DFT results

| compound | symmetry | system | theory | remark | density of states within about 0.2 eV of the Fermi level [states/eV per atom] | spin polarisation near the Fermi level [%] | largest spin moment on one atom [μB] |
|---|---|---|---|---|---|---|---|
| tetragonal ScNb₂Mn₃ | P4/mmm, No. 123 | at 2 GPa | r²SCAN-L | doubtful: the cells may be in different spin or electronic states, so their differences needn't come from the stated change | 0.794 | -66.98 | 1.510 |